Simulation summary

- film of Mo3B2(100) (P4/mbm) on YScO3(001) (Pnma): r2SCAN+rVV10 with HSE06 band edges (remark: this method failed a lab check: a barrier's change between two metals on one substrate) n-type barrier height 2.75 eV, p-type barrier height 3.55 eV
- I4/m Zr5Te4(110) on Fm-3m CaO(100): r2SCAN+rVV10 with HSE06 band edges (remark: this method failed a lab check: a barrier's change between two metals on one substrate) n-type barrier height 1.64 eV, p-type barrier height 3.67 eV
- film of Tl(10-11) (P63/mmc) on SrAs(10-10) (P-62m): r2SCAN+rVV10 with HSE06 band edges (remark: this method failed a lab check: a barrier's change between two metals on one substrate) n-type barrier height -0.0416 eV, p-type barrier height 0.613 eV
- P-3m1 TiTe2(0001) on Ia-3 La2O3(110): r2SCAN+rVV10 with HSE06 band edges (remark: this method failed a lab check: a barrier's change between two metals on one substrate) n-type barrier height 4.01 eV, p-type barrier height 0.898 eV